Ti diffusion along the Σ5(210)[001] STGB in fcc Rh by RPBE (remark: the same calculation in r2SCAN missed its lab check) → segregation energy from its most stable site in bulk Rh (negative if bound) -0.06 eV